surface reaction CH3OH* → CH3O* + H* on the (110) face of molybdenum with 1.1 preadsorbed C6H5CH3 per nm², surface cell area 1.75 nm² by RPBE//rev-vdW-DF2 → activation barrier from the adsorbed reactant 0.40 eV, reverse activation barrier from the separately adsorbed products 1.70 eV
the reaction Al(CH3CH(CH2)CH3)2(acac)* → Al(CH3CH(CH2)CH3)(acac)* + CH3CH(CH2)CH3* on Al-terminated NiAl(100), acac: acetylacetonate by RPBE//rev-vdW-DF2 → activation barrier from the adsorbed reactant 0.53 eV, energy of the transition state relative to the gas-phase reactant -0.48 eV
reaction IrCp(CO)2* → Ir(CO)2* + (Cp)* on Ir(111) precovered with 5.6 CO per nm², surface cell area 1.61 nm² by rev-vdW-DF2 (remark: this method missed its lab check on clean surfaces' barriers; an adsorbate's ring lies on the surface, and has nearly left its metal) → activation barrier from the adsorbed reactant 0.52 eV
the reaction MoH2Cp2* → MoH2(Cp)* + (Cp)* on Si-terminated tetragonal MoSi2(112) precovered with 4.8 CH3 per nm², 1.65 nm² cell by optB88-vdW//rev-vdW-DF2 (remark: the same calculation in rev-vdW-DF2 missed its lab check on clean surfaces' barriers; the surface itself rearranges; the layer rearranges into a higher form than its reference, and a lower one may exist; DFT didn't follow the whole path) → activation barrier from the adsorbed reactant 2.66 eV, energy of the transition state relative to the gas-phase reactant 2.04 eV
SiF2I* → SiFI* + F* on Co/Si-terminated CoSi2(110) by r²SCAN+rVV10//rev-vdW-DF2 (remark: the same calculation in rev-vdW-DF2 missed its lab check) → activation barrier from the adsorbed reactant 0.89 eV
reaction Hf(NH2)CpCl2* → Hf(NH2)Cl2* + (Cp)* on Hf/N-terminated HfN(100) by RPBE//rev-vdW-DF2 (remark: close to its periodic image, so may depend on the cell's size) → activation barrier from the adsorbed reactant 1.07 eV
reaction AlH2(EtCp)* → AlH2* + (EtCp)* on Al/Ru-terminated RuAl(110) by optB88-vdW//rev-vdW-DF2 (remark: the same calculation in rev-vdW-DF2 missed its lab check; an adsorbate's ring lies on the surface, and has nearly left its metal; close to its periodic image, so may depend on the cell's size; the barrier may be too low, as DFT didn't follow the whole path) → activation barrier from the adsorbed reactant 1.28 eV
reaction Cu(acac)2* → Cu(CH3C(O)CHC(CH2)O)(acac)* + H* on Al-terminated θ-CuAl2(001) precovered with 16.4 H per nm², 1.83 nm² cell, acac: acetylacetonate by r²SCAN+rVV10//rev-vdW-DF2 (remark: the same calculation in rev-vdW-DF2 missed its lab check on clean surfaces' barriers; the surface itself rearranges; the layer rearranges into a higher form than its reference, and a lower one may exist; the barrier may be too high, as the path starts above the reactants' lowest state; may include a further rebuilding of the surface) → activation barrier from the adsorbed reactant 1.93 eV
N(CH3)3* → CH3N(CH2)CH3* + H* on η2-CuAl(001) (Al/Cu-terminated, axis convention b < c < a) by rev-vdW-DF2 (remark: this method missed its lab check) → activation barrier from the adsorbed reactant 1.50 eV, energy of the transition state relative to the gas-phase reactant 0.26 eV
dissociation of adsorbed CH3CH into CH2CH* and H* on Al-terminated ZrAl3(110) (D0₂₃ structure) by rev-vdW-DF2 (remark: this method missed its lab check) → activation barrier from the adsorbed reactant 1.23 eV
the reaction SiH2Cl2* → SiH2Cl* + Cl* on Co/Si-terminated CoSi(100) precovered with 3.4 CO per nm², 1.17 nm² cell by optB88-vdW//rev-vdW-DF2 (remark: the same calculation in rev-vdW-DF2 missed its lab check on clean surfaces' barriers; the barrier may be too high, as the path starts above the reactants' lowest state) → activation barrier from the adsorbed reactant 0.70 eV, reverse activation barrier from the separately adsorbed products 0.82 eV, energy of the transition state relative to the gas-phase reactant -1.02 eV
the reaction Ta(CH2)* → Ta* + CH2* on N-terminated ε-TaN(10-11) by optB88-vdW//rev-vdW-DF2 (remark: the same calculation in rev-vdW-DF2 missed its lab check) → activation barrier from the adsorbed reactant 0.74 eV
HCOOH* → CHOH* + O* on Ru(0001) precovered with 9.8 O/nm², surface cell area 1.02 nm² by r²SCAN+rVV10//rev-vdW-DF2 (remark: the same calculation in rev-vdW-DF2 missed its lab check on clean surfaces' barriers; the barrier may be too high, as the path starts above the reactants' lowest state) → activation barrier from the adsorbed reactant 1.52 eV, reverse activation barrier from the separately adsorbed products 0.85 eV, energy of the transition state relative to the gas-phase reactant 0.32 eV, energy of the transition state less that on the clean surface, both relative to the gas 0.78 eV
SiH2Cl2(ads) → SiHCl2(ads) + H(ads) on WSi2(112) (tetragonal, Si termination, Cl precoverage 8.0 nm⁻²), surface cell area 1.24 nm² by r²SCAN+rVV10//rev-vdW-DF2 (remark: the same calculation in rev-vdW-DF2 missed its lab check on clean surfaces' barriers; the surface itself rearranges; the layer rearranges into a lower form than its reference; the layer has a lower arrangement that the search missed; counts from the reactant's rearranged layer; the top may be too high, as its layer is in a higher form than the reactant's; may include a further rebuilding of the surface) → activation barrier from the adsorbed reactant 2.34 eV
Rh(acac)(CO)2* → Rh(CO)2* + acac* on Rh(211) with 7.3 CO nm⁻² preadsorbed, 1.78 nm² cell, acac: acetylacetonate by RPBE//rev-vdW-DF2 (remark: the reactant is unbound in this method, so this means little) → activation barrier from the adsorbed reactant 0.26 eV
Zn(C2H5)F(ads) → Zn(C2H5)(ads) + F(ads) on the Pt(111) surface by r²SCAN+rVV10//rev-vdW-DF2 (remark: the same calculation in rev-vdW-DF2 missed its lab check) → activation barrier from the adsorbed reactant 0.41 eV, energy of the transition state relative to the gas-phase reactant -1.18 eV
reaction Pt(CH3)3(Cp)* → Pt(CH3)2(Cp)* + CH3* on Si-terminated PtSi(011) (axes b < a < c) precovered with 5.7 I per nm², surface cell area 1.58 nm² by r²SCAN+rVV10//rev-vdW-DF2 (remark: the same calculation in rev-vdW-DF2 missed its lab check on clean surfaces' barriers; the surface itself rearranges) → activation barrier from the adsorbed reactant 1.18 eV, energy of the transition state relative to the gas-phase reactant 0.66 eV
SiH3SiH* dissociation into SiH3* + SiH* on ScSi(010) with a mixed Sc/Si termination (c < a < b) by optB88-vdW//rev-vdW-DF2 (remark: the same calculation in rev-vdW-DF2 missed its lab check; the saddle has no imaginary mode on a rigid slab) → activation barrier from the adsorbed reactant 0.37 eV
splitting of Ir(C2H4)* into Ir* and C2H4* on Al/Ir-terminated IrAl(110) precovered by 5.9 AlCl per square nanometre, surface cell area 1.02 nm² by RPBE//rev-vdW-DF2 (remark: the layer rearranges into a higher form than its reference, and a lower one may exist; only an estimate, as no saddle converged) → activation barrier from the adsorbed reactant 2.28 eV
the reaction NiCp(NO)* → Ni(NO)* + (Cp)* on Si-terminated NiSi2(111) precovered with 7.8 H per nm², 1.15 nm² cell by rev-vdW-DF2 (remark: this method missed its lab check on clean surfaces' barriers; the layer rearranges into a higher form than its reference, and a lower one may exist; the path may rise further; only an estimate, as no saddle converged) → activation barrier from the adsorbed reactant 1.31 eV, energy of the transition state relative to the gas-phase reactant 0.77 eV
CH2* dissociation to CH* and H* on the Al/Rh-terminated RhAl(110) surface at a preadsorbed Al(CH3) coverage of 5.9 nm⁻², surface cell area 1.01 nm² by rev-vdW-DF2 (remark: this method missed its lab check on clean surfaces' barriers; the surface itself rearranges; only an estimate, as no saddle converged) → activation barrier from the adsorbed reactant 1.48 eV, energy of the transition state less that on the clean surface, both relative to the gas 1.53 eV
N,N'-dimethylacetamidinate detachment from adsorbed Al(Me-amd)(CH3) on aluminum-terminated Ni2Al3(10-11), leaving Al(CH3)* and Me-amd*, Me-amd: N,N'-dimethylacetamidinate by rev-vdW-DF2 (remark: this method missed its lab check) → activation barrier from the adsorbed reactant 0.79 eV